Calculated properties

r²SCAN predicts that In2Sr3Ge4 (C2/m, No. 12) has an enthalpy of formation of -0.6 eV per atom.